First-principles data

| compound | symmetry | case | theory | work function [eV] |
|---|---|---|---|---|
| RhTi2Si2(100) surface | P4/mbm, tetragonal | 12.2 Å film | LDA | 4.33 |
| Pt2Rh7(0001) surface | P-31m, trigonal | 13.2 Å film | PBEsol | 5.35 |
| ScGaAl | - | (001) film, about 8 Å thick (on the ordered crystal's own axes), with Cd for the outermost Ga | HSE06 | 3.65 |
| ZnRhRuTi | - | thin (110)-oriented layer, about 8 Å thick, with Pd for the outermost Rh | vdW-DF-cx | 4.23 |
| Mg2Pd2Ga3 | C2/m | (001) surface, 18.6 Å film | HSE06 | 4.15 |
| Au4NiY5(101) surface | P4/mmm, tetragonal | 13.8 Å film | HISS | 3.49 |
| TaTi5(10-10) surface | P-62m, hexagonal | 17.4 Å film | PBEsol | 3.27 |
| Nb4CuGaC2 | P-6m2 | (11-20) surface, 4.7 Å film | r2SCAN | 3.76 |
| AgHf | - | thin (001)-oriented layer, about 13 Å thick | v2-sregTM | 4.35 |
| Ni8N(111) surface | Fm-3m, cubic | 12.3 Å film | r²SCAN+rVV10 | 5.24 |
| HfTaNb | P3m1 | (11-20) surface, 11.7 Å film | BEEF-vdW | 4.70 |
| Al5GaNi6(010) surface | Cmmm, orthorhombic | 6.1 Å film | r2SCAN | 4.78 |